{"formula": "Sn4AgPd3Ca2", "sg": "No. 115", "case": "cell parameters taken from Ca2Pd3AgGa4", "xc": "TM", "remark": "doubtful: the k-mesh, or the interpolation on it, may be too coarse", "near-Fermi-level density of states (DOS, window half-width ≈ 0.2 eV) [states/eV per atom]": 0.430}
{"formula": "Au3CuNi8", "sg": "No. 187", "xc": "GGA-PBEsol", "near-Fermi-level density of states (DOS, window half-width ≈ 0.4 eV) [states/eV per atom]": 1.724, "largest single-site spin moment (m_max) [Bohr magnetons]": 0.436}
{"formula": "MoHfSe4", "sg": "No. 8", "xc": "HSE06+D3(BJ)", "near-Fermi-level density of states (DOS, window half-width ≈ 0.2 eV) [states/eV per atom]": 0.216}
{"formula": "HfZrB", "sg": "P21/m", "case": "P21/m order with 64% unlike pairs", "xc": "GGA-PBEsol", "near-Fermi-level density of states (DOS, window half-width ≈ 0.4 eV) [states/eV per atom]": 0.626, "relative energy E_rel (reference: P2/m ordering) [meV/atom]": 1.298}
{"formula": "PtSCl2", "sg": "P-1", "case": "-2.4% biaxial strain in the (100) plane", "xc": "vdW-DF-C09", "remark": "doubtful: it relaxed to a cell whose proportions differ from the given one's by over 8%", "strain-induced change in total energy [meV/atom]": 4.077, "average in-plane normal stress (+ tensile, − compressive) [GPa]": -1.367}
{"formula": "RuCoPt2Al6", "sg": "P3m1", "xc": "r2SCAN meta-GGA", "formation enthalpy [eV per atom]": -0.74}
{"formula": "SnCdO2", "sg": "No. 25", "case": "external pressure of 8 GPa", "xc": "r2SCAN+D3(BJ)", "conduction-band effective mass [mₑ]": 0.28}
{"formula": "Mg2TaN3", "sg": "C2/c", "case": "-1.5% uniaxial strain along [010]", "xc": "mBEEF", "cell volume per atom [Å3/atom]": 12.0}
{"formula": "Sn2AuPd3Sb6", "sg": "No. 148", "xc": "optB88-vdW", "near-Fermi-level density of states (DOS, window half-width ≈ 0.4 eV) [states/eV per atom]": 0.460}
{"formula": "W2HfS2Se2Te2", "sg": "P3m1", "xc": "rev-vdW-DF2", "near-Fermi-level density of states (DOS, window half-width ≈ 0.2 eV) [states/eV per atom]": 0.363}
{"formula": "TiGe2", "sg": "No. 139", "xc": "GGA-PBEsol", "formation enthalpy [eV per atom]": -0.35}
{"formula": "Al5Co2Ta", "sg": "No. 139", "xc": "r2SCAN meta-GGA", "near-Fermi-level density of states (DOS, window half-width ≈ 0.2 eV) [states/eV per atom]": 0.158, "shear modulus (VRH average) [GPa]": 117.2, "Young's modulus (Voigt–Reuss–Hill average) [GPa]": 283.2, "elastic tensor component C11 [GPa]": 313.2, "elastic tensor component C12 [GPa]": 85.97, "elastic tensor component C13 [GPa]": 97.19}
{"formula": "TiHf3S6Se2", "sg": "No. 12", "xc": "TM", "remark": "doubtful: it includes the strain energy of another functional's geometry", "formation enthalpy [eV per atom]": -1.52}
{"formula": "Ni3PdV2", "sg": "No. 123", "xc": "HSE06 hybrid DFT", "remark": "without LO-TO splitting", "ω_max(Γ) [cm^-1]": 299}
{"formula": "CuCaSbTe3", "sg": "No. 11", "xc": "MACE-MPA-0 (machine-learned potential)", "remark": "doubtful: it relaxed to a cell whose proportions differ from the given one's by over 8%", "shear modulus (VRH average) [GPa]": 12.66, "Young's modulus (Voigt–Reuss–Hill average) [GPa]": 32.95, "ν (Hill average)": 0.301, "longitudinal sound speed in the polycrystalline material [km/s]": 2.828, "transverse sound velocity vt of the polycrystalline aggregate [km/s]": 1.510, "θD from elastic constants [K]": 161.1}
{"formula": "Al2InP2As", "sg": "No. 44", "xc": "PET-OMAD-S (machine-learned potential)", "remark": "without LO-TO splitting", "ω_max(Γ) [cm^-1]": 412}